Simulation summary

## gaseous Mo(NtBu)(NMe2)⁺, cation of: (tert-butylimido)(dimethylamido)molybdenum
ωB97M-V//ωB97X-D3(BJ) results
remark: a ground state's spin is unsure
ground-state spin multiplicity (2S + 1): 3

## amorphous indium gallium zinc oxide with an atomic ratio of In:Ga:Zn = 3:2:1, O atom (bonded to 1 In, 1 Ga and 1 Zn; 2.53 Å from the defect) at an O vacancy holding one H (charge -1; as H on metal; the missing O was bonded to 2 In and 1 Zn; nearest metals In at 2.0 Å, Zn at 2.3 Å, In at 2.5 Å, Ga at 2.8 Å and Ga at 3.4 Å)
r²SCAN results
remark: not checked against measurements; a learned potential made the glass; it may ionize in a larger cell; metals trap two of the electrons, and in HSE06 such forms are almost never as stable as charge +1; without the cell's charged background, about 0.2 eV higher per unit of positive charge; with the core hole its sign may differ
O 1s binding energy shift in the initial-state approximation, relative to the O mean in the pristine film: -0.42 eV
change in the atom's initial-state O 1s binding energy on introducing the defect: 0.31 eV

## second transition state in the aqueous cleavage of the Si-O bond of Si(OH)3-OAl(OH)3⁻ (a cluster model of a silicate of Al) by HF with H3O⁺, 3 further explicit waters, etchant at 1 mol/L, its parts already together, associative path; at this point: 2 H transfers
B3LYP-D4/C-PCM results
Si-O bond distance (bond to the leaving group): 1.630 angstrom
abs(ν_imag): 594 cm-1

## isolated neutral Si–Ta diatomic system, lowest state found, referenced to the free atoms
scalar-relativistic CCSD(T) results
remark: not checked against measurements
energy relative to the separated atoms at R = 0.25 Å: 9587.9 eV
energy relative to the separated atoms at R = 0.3 Å: 6084.6 eV
energy relative to the separated atoms at R = 0.5 Å: 1457.7 eV
energy relative to the separated atoms at R = 0.6 Å: 794.1 eV
energy relative to the separated atoms at R = 0.7 Å: 466.6 eV
energy relative to the separated atoms at R = 0.8 Å: 291.6 eV

## clean copper (111) surface, reaction [C5H7N2]* + Ru(tmm)(CO)3 → [C5H7N2]Ru(tmm)(CO)2* + CO (Ru(tmm)(CO)3 = tricarbonyl(trimethylenemethane)ruthenium) at a full inhibitor layer of 1,3-dimethylimidazol-2-ylidene (bound by IMe → C5H7N2* + ½ H2; 3.4 per nm²), surface cell area 1.48 nm², p = 10 Pa
transition-state theory on rev-vdW-DF2//r2SCAN+rVV10 results
remark: not checked against measurements; from a constrained structure, not a true saddle; with estimated vibrations
log10 k_fwd (k_fwd in s⁻¹, adsorbed reactant) at 250 °C: -26.2

## bare Ru(0001), reaction C2H5O* → C2H4O + H* at a full inhibitor layer of ethanol (bound by EtOH → C2H5O* + ½ H2; 5.7 per nm²), 1.57 nm² cell
r2SCAN+rVV10 results
C–H separation at the saddle point for the bond that breaks: 1.56 angstrom
smallest of the 3 scissile oxygen–ruthenium bond distances at the transition state: 2.11 angstrom
longest oxygen–ruthenium distance in the transition state among the 3 such bonds broken in the reaction: 2.78 angstrom
lower bound for the imaginary normal-mode frequency of the first-order saddle point: 805 cm-1
zero-point correction to the energy barrier (ΔZPE‡): -0.18 eV

## an adlayer of OH on Rh(111), 1.01 nm² cell
optB88-vdW//rev-vdW-DF2 results
remark: lies above a mixture of thinner and denser layers in rev-vdW-DF2
E_f per adsorbate at 6.0 nm⁻² (average, referenced to H₂O(g) and H₂(g)): -0.08 eV
E_f per adsorbate at 9.9 nm⁻² (average, referenced to H₂O(g) and H₂(g)): -0.04 eV
E_f per adsorbate at 14.9 nm⁻² (average, referenced to H₂O(g) and H₂(g)): 0.28 eV

## gaseous WCl2(OH), name: dichloro(hydroxo)tungsten
r2SCAN-D4//ωB97X-D3(BJ) results
remark: not checked against measurements
vertical ionization energy: 8.06 eV
E(neutral) − E(anion) with both at the neutral equilibrium geometry: 1.05 eV

## reaction MoCp(CO)2(NO)* → MoCp(CO)(NO)* + CO* on Mo(110) precovered with 1.7 (Cp) per nm², A = 1.75 nm²
r2SCAN+rVV10//rev-vdW-DF2 results
remark: the same calculation in rev-vdW-DF2 missed its lab check on clean surfaces' barriers; the clean surface's value is doubtful
ETS(covered) − ETS(clean), both relative to the gas phase: -0.26 eV

## loss of H⁺ from [Cu(C₂O₄)(H₂O)]⁻ to give [Cu(C₂O₄)(OH)]²⁻ in aqueous solution, ligand, in any protonation state: oxalate
r2SCAN-D4/SMD//B3LYP-D4 with no outer waters and a literature proton hydration energy results
remark: the same calculation in ωB97M-V/SMD missed its lab check; the method's mean absolute error on like measurements is 4.0 log units
acid dissociation constant (pKa) at 25 °C: 10.1

## N-decorated interface (8.2 N/nm²) between two Si-terminated fluorite CoSi₂(111) crystals, listed from the bottom up, close-packed rows parallel, the two leads twinned
r²SCAN results
remark: this method missed its lab check; an idealized interface; a lower structure may exist
work of separation W_sep at the weakest plane: 2.12 J/m2

## gas-phase DEA reaction TiClBr₂ + e⁻ → TiBr₂⁻ + Cl
B2GP-PLYP-D3(BJ)//ωB97X-D3(BJ) results
remark: not checked against measurements; a ground state's spin is unsure
thermodynamic threshold energy at 0 K: 3.09 eV

## H-covered 4H-SiC(0001̄) with bilayer steps, apart from the reacting sites, reaction CH3* + H* → CH4(g) (recombinative desorption) at an atom of a step's edge and a top atom bonded to it (Si-CH3 and C-H), surface supercell of 2.62 nm²
transition-state theory on rev-vdW-DF2//r2SCAN+rVV10 results
remark: r2SCAN+rVV10 missed its lab check on barriers
log10[k(1100 °C)/s⁻¹]: 1.9
log10[k(1350 °C)/s⁻¹]: 3.7
log10[k(1600 °C)/s⁻¹]: 5.1

## reaction Ru(Me-amd)2(CO)2(g) + 6 Al(CH3CH(CH2)CH3)3(g) → RuAl6(s) + 6 CH3CH(CH3)CH3(g) + 25/2 CH3C(CH2)CH3(g) + 2 CH3CHNCH3(g) + 2 CO(g) + 2 NH3(g), Me-amd: N,N'-dimethylacetamidinate
RPBE//rev-vdW-DF2 results
remark: this method missed its lab check, putting depositions too far uphill
reaction energy without zero-point or thermal corrections: -2.16 eV
Gibbs reaction energy at 200 °C, all gases at 1 bar each: -15.78 eV
Gibbs reaction energy at 300 °C, all gases at 1 bar each: -18.41 eV
Gibbs reaction energy at 400 °C, all gases at 1 bar each: -21.01 eV

## underdense amorphous InGaZnO₄ of density 5.24 g/cm³, Ga atom (bonded to 5 O; to 4 O without the defect; 2.52 Å from the defect) at an O vacancy (charge +2; the missing O was bonded to 2 Ga and 1 Zn; nearest metals Zn at 2.3 Å, Ga at 2.5 Å, Ga at 2.7 Å, In at 3.3 Å and Ga at 3.8 Å)
r²SCAN results
remark: not checked against measurements; a learned potential made the glass; includes a lasting rearrangement of the glass; without the cell's charged background, about 0.2 eV higher per unit of positive charge; with the core hole its sign may differ
Ga 1s binding energy shift in the initial-state approximation, relative to the Ga mean in the pristine film: -0.12 eV
change in the atom's initial-state Ga 1s binding energy on introducing the defect: -0.43 eV

## near-interface Si dangling bond with two Si and one Ge back-bonds at SiO₂ on Si-strained Si₀.₅Ge₀.₅(001), depth in Si₀.₅Ge₀.₅ = 0.8 Å, relative to interface 2
HSE results
remark: one site in one model
M_tot (spin) for charge state +1: 0.00 μ_B
length of the shortest bond formed by the Si atom, with Si, in the +1 charge state: 2.295 angstrom
IAO atomic charge of Si for the defect in charge state +1: 0.20 e

## Nd-doped m-ZrO₂ (P21/c), 6.25 cat% Nd, with 1.56% compensating O vacancies, in-plane lattice fixed to the polar phase's (111) plane at 0% biaxial strain, most stable orientation of this phase, one Zr₃₀Nd₂O₆₃ special quasirandom structure
r2SCAN+rVV10 results
remark: not checked against measurements
average low-frequency dielectric constant at constant strain: 22.4
static permittivity normal to the film at fixed strain, with its long axis at about 55° to the film's normal, its twofold axis at about 55° to the film's normal and the normal within its obtuse angle: 24.1
direction-averaged optical permittivity: 5.04
smallest principal component of the clamped static dielectric tensor: 20.3
middle principal static relative permittivity at fixed strain: 21.6
largest principal static relative permittivity ε^S: 25.2

## gas-phase dissociative ionization e⁻ + SiEtCl → SiCl + C2H5⁺ + 2 e⁻
PBE0-D3(BJ)//ωB97X-D3(BJ) results
remark: not checked against measurements
thermodynamic threshold energy at 0 K: 11.01 eV

## wurtzite AlN with 25% Sc on the cation sublattice, (0001) film, 0% epitaxial strain, one Al₃₆Sc₁₂N₄₈ SQS supercell
DFT-LDA results
remark: not checked against measurements
static dielectric constant perpendicular to c at fixed strain: 9.39
static dielectric constant parallel to c at constant strain, ε∥^S: 12.58

## exchange reaction WOF₄(g) + AlCl₃(g) → WOClF₃(g) + AlCl₂F(g)
ωB97X-D3(BJ) results
length of the first reactant's tungsten–fluorine bond undergoing reaction: 1.85 angstrom
W–F Mayer bond order in the first reactant (reacting bond): 1.02
Hirshfeld charge of W in the first reactant: 1.01 e
R_Al–Cl (reacting bond in reactant 2): 2.07 angstrom
Mayer bond order (MBO) of the reactive Al–Cl bond in the second reactant: 1.27
Hirshfeld partial charge on the Al atom of the second reactant: 0.54 e

## wurtzite GaN (space group P63mc), F on N's site, net spin 1 μB at charge +1 and 0 μB at charge 0
HSE results
remark: one charge is never the lowest (negative U); such values missed their lab check
full width at half maximum of the emission band at 0 K for hole capture at charge 0: 0.44 eV

## α-quartz silica, Cu_Si, charge -2, spin 1/2, about C2 symmetry, nucleus: O with 1 Si at 1.55 Å and 1 Cu at 1.87 Å, 1.87 Å from the atom with the most spin, mean of 2 alike
r2SCAN on HSE06 geometries results
remark: in a test radical the isotropic part was over 25% off the all-electron value
¹⁷O isotropic hyperfine coupling constant: -24.4 MHz
¹⁷O axial hyperfine parameter b with A∥ = a + 2b: -11.0 MHz

## bond-breaking step CO₂* → CO* + O* on carbon-precovered iridium (111), 3.9 C nm⁻², A = 1.03 nm²
optB88-vdW//rev-vdW-DF2 results
remark: not checked against measurements; the search may have missed a lower arrangement of the layer
reaction energy relative to isolated adsorbed species, without coadsorbate interactions: -0.13 eV

## TiO₂ (amorphous), reaction Ti-O + H2 → Ti-H + H-O of one molecule with one Ti-O bond, local geometry of one site selected for a low transition state: Ti–O 1.83 Å, Ti–O–Ti 146°, 6 O nearest neighbours at the attacked Ti, 2 Ti at the leaving O
rev-vdW-DF2 on r2SCAN+rVV10 geometries results
remark: the same calculation in r2SCAN+rVV10 missed its lab check on reaction energies; a learned potential made the glass; other bonds change too; the search is unsure in glasses with a metal; reducing the cations instead may be far more favourable; the attacked bond doesn't fully break
ΔrE relative to the infinitely separated molecule and glass, negative if exoergic: 0.86 eV

## single Mo adatom on a MoTe₂ monolayer, unreacted with the surface
GGA-PBEsol results
remark: the same calculation in r2SCAN+rVV10 missed its lab check; an atom lies within the surface
E_bind vs. free atom (> 0 if bound): 4.11 eV

## Y₂Ni₂In (space group P4/mbm), after r2SCAN structural relaxation
LAK results
resistivity–mean free path product for transport along a, constant-λ approximation: 17.9 ×10⁻¹⁶ Ω m²
ρ₀λ product along c (constant mean free path approximation): 12.5 ×10⁻¹⁶ Ω m²
resistivity scaling figure of merit ρλ (constant-λ approximation, from orientation-averaged σ): 15.7 ×10⁻¹⁶ Ω m²

## interstitial O in a metal/insulator/metal stack of amorphous SiO₂ between Ru(0001) electrodes, with 1.1 more O per nm², 1.2 Å from the outermost atomic plane of the electrode at interface 1, 10.5×10¹³ cm⁻²
r²SCAN results
remark: one site in one model; not checked against measurements
formation energy at the metal gate Fermi level, chemical potential from O₂ molecules: -3.20 eV

## amorphous In-Ga oxide (In:Ga = 1:1), In atom (with a share of the trapped electrons; neighbours O at 2.09, 2.13, 2.19 and 2.26 Å; nearest metal Ga at 3.01 Å; 1.82 Å from the defect) at an O vacancy (charge 0; the missing O was bonded to 3 In and 1 Ga; nearest metals Ga at 1.8 Å, In at 1.8 Å, In at 2.2 Å, In at 2.5 Å and Ga at 3.3 Å)
LAK ΔSCF on r2SCAN geometries results
remark: not checked against measurements; a learned potential made the glass
In 3d XPS binding energy shift vs. the mean over In atoms in the defect-free film: -0.32 eV

## HfCl4 adsorbed on bare diamond(100), with symmetric dimers (2×1), coverage 0.99 per nm², intact
ωB97M-V//r2SCAN+rVV10 results
remark: the same calculation in r2SCAN+rVV10 missed its lab check
ΔE_ads (negative means binding): -1.84 eV

## Al₄Ca (space group I4/mmm), anti-site disordering, degree of long-range order η = 0.75, 1 for perfect order, 0 for a random alloy, no lattice vibrations, isotropic average
LDA + Kubo-Greenwood on PBEsol geometries results
remark: not checked against measurements; the lattice partly rebuilt itself on relaxing; a cell changed shape, which a film might not allow
residual electrical resistivity: 101 μΩ cm

## bare, unpassivated (0001) surface of the α polymorph of Al₂O₃, surface O atom (bonded to 2 Al, and to Si of the adsorbate; 0.3 Å above the adsorbate-free surface's top heavy atom) beside intact adsorbed SiF4, surface coverage 0.73 nm⁻²
r2SCAN+rVV10 results
remark: partly dissociated, with a bond stretched by over 18%; a bond of the surface opens
smallest bond length d(O–Al): 1.86 angstrom
maximum bond distance r_max(O–Al): 2.00 angstrom
bond length between surface O and adsorbate Si: 1.66 angstrom

## post-reactive complex for HfCl₄ + Si(OSiH₃)₃ → HfCl₃ + SiCl(OSiH₃)₃ (gas phase), doublet; second reactant: a molecular model of an E′ centre, which is a threefold Si with an unpaired electron; surface modeled: silica
PW6B95-D3(BJ)//ωB97X-D3(BJ) results
remark: not checked against measurements; strong spin-orbit coupling is left out
H_rel (298 K, separated reactants as zero): -57.0 kJ mol⁻¹